Sb2SeTe2, 2D sheet, +3% uniaxial strain along a shortest lattice vector by PBE → computed energy gap 0.43 eV
beta-magnesium dichloride, +1.5% biaxial strain in the (0001) plane, other dimensions held by HSE06@PBE → computed energy gap 6.74 eV; vs measured: unstrained MgCl2 (R-3m): band gap 9.2 eV
ordered GaP0.25As0.5Sb0.25 (R3m, rhombohedral), +1% biaxial strain in the (0001) plane by PBE → computed energy gap 0.00 eV
ordered Sn0.25Ge0.75O2 (P2, monoclinic) by HSE06@PBE → computed energy gap 3.37 eV
ordered In0.25Ga0.75Se (P3m1, trigonal), +1.5% uniaxial strain along [11-20], other dimensions held by PBE+D3 → computed energy gap 0.38 eV
H4MnO2BrCl (Cm, monoclinic), +1.5% uniaxial strain along [010], other dimensions held by HSE06 → computed energy gap 4.60 eV
Be5ZnO6 (Cm, monoclinic) by HSEsol → computed energy gap 6.51 eV
ordered Cd0.5Zn0.5Al2O4 (Cm, monoclinic) by r2SCAN+D3(BJ) → computed energy gap 2.55 eV
VNbO4 (Pmma) by r²SCAN → computed energy gap 0.00 eV
AlB3N4 (P-43m, cubic) by RPBE → computed energy gap 3.65 eV
In4N3As (Pmm2, orthorhombic), at 20 GPa by PBE → computed energy gap 0.00 eV
Ba2PbP2 (Cmc21), on the lattice of Ba2PbAs2 by LDA → computed energy gap 0.23 eV
ZrMoO5 (I4mm, tetragonal), at 5 GPa by PBEsol → computed energy gap 0.93 eV
InS, sheet, on the lattice of InSe by HSE06@PBE → computed energy gap 2.00 eV
PbSi9 (I-4, tetragonal), +3.6% shear strain between [110] and [001] by WC → computed energy gap 0.20 eV
PdPtNi2Si4 (Pm, monoclinic), +4.5% uniaxial strain along [010] by PBEsol → computed energy gap 0.00 eV